{"formula": "Cu3AgTa2", "sg": "P3m1", "case": "Cu_{Ag}^×, supercell of 24 atoms", "xc": "r2SCAN meta-GGA", "average outward movement of the atoms coordinating the defect site [Å]": -0.035, "max. displacement of host atoms [Å]": 0.102}
{"formula": "matlockite (PbFCl)", "sg": "P4/nmm", "case": "(100) surface, 6.1 Å film", "xc": "RPBE", "IP [eV]": 6.35}
{"formula": "(100) Ga5P2As3 surface", "sg": "Imm2", "case": "3.9-Å-thick slab", "xc": "DFT (PBEsol)", "IP [eV]": 5.35}
{"formula": "A15 Mo3Si", "sg": "Pm-3n", "case": "neutral H interstitial, 32-atom cell, Si-rich", "xc": "r2SCAN meta-GGA", "ΔE_f [eV]": 1.19}
{"formula": "Ti4C3N", "sg": "Pm-3m", "case": "N_{C}^×, supercell of 32 atoms", "xc": "DFT (PBEsol)", "D(E) averaged from about 0.4 eV below to about 0.4 eV above E_F [states/eV per atom]": 0.255}
{"formula": "auricupride (Cu3Au)", "xc": "rSCAN", "remark": "doubtful", "average electron speed at the Fermi level [10⁵ m/s]": 8.815}
{"formula": "(100) PtIrGeSi surface", "sg": "Pmn2_1", "case": "7.2-Å-thick slab", "xc": "PET-MAD-S 1.6 (machine-learned potential)", "surface energy σ [J/m²]": 1.66}
{"formula": "PtNiAl2", "sg": "Pmmm", "case": "(110) surface, 4.2 Å film", "xc": "DFT (PBE)", "remark": "doubtful", "D(E) averaged from about 0.2 eV below to about 0.2 eV above E_F [states/eV per atom]": 0.597}
{"formula": "PbS", "case": "(001) film, about 15 Å thick", "xc": "HSE06 hybrid DFT", "calculated minimum direct energy gap [eV]": 1.114}
{"formula": "(100) tetragonal HfO2 surface", "case": "5.4-Å-thick slab", "xc": "DFT (PBE)", "IP [eV]": 4.81}
{"formula": "SnSiO4", "sg": "P2", "case": "N_{O} (site 5 of 6), doped with 4.17% nitrogen", "xc": "PBE0", "remark": "doubtful", "calculated widest DOS gap near the Fermi level E_F [eV]": 3.513}
{"formula": "AgCuAl3", "sg": "P3m1", "case": "(11-20) surface, 6.3 Å film", "xc": "DFT (PBEsol)", "vacuum work function [eV]": 4.55}